DFT results

At the DFT (r2SCAN) level, a neutral Ru vacancy (VRu) (site 2 of 8) in Mo1 Ru12 W3 [Pmm2] (32-atom cell) shows an average nearest-neighbor outward relaxation at the defect site of -0.019 Å and a largest host-atom relaxation distance of 0.049 Å.